Simulation summary

optB88-vdW//rev-vdW-DF2 run on the reaction CH3CH2I* → CH2CH2I* + H* on Ru(0001) precovered with 9.8 CO per nm², 1.02 nm² cell (remark: the same calculation in rev-vdW-DF2 missed its lab check on clean surfaces' barriers; only an estimate, as no saddle converged; the clean surface's value is doubtful; further bonds break past the saddle) finished: transition-state destabilisation relative to the clean surface, both energies referenced to the gas (positive = less stable) = 1.20 eV